1. Cr2PtN in #59: r²SCAN avg. Bader vol. (Cr) 9.3 Å³, avg. Bader vol. (Pt) 19.0 Å³, avg. Bader vol. (N) 9.3 Å³